pyrochlore Yb$_2$Ti$_2$O$_7$, +1.5% (001) biaxial strain by PET-OMat-S+D3(BJ) (machine-learned potential) => ΔE vs. the undeformed cell 6.265 meV per atom, average in-plane stress (σ$_{xx}$ + σ$_{yy}$)/2 (tensile > 0) 5.758 GPa
Ru$_3$MnO$_8$ [C2/m, no. 12], +3% (001) biaxial strain by PET-OMat-S (machine-learned potential) => ΔE vs. the undeformed cell 16.09 meV per atom, average in-plane stress (σ$_{xx}$ + σ$_{yy}$)/2 (tensile > 0) 7.947 GPa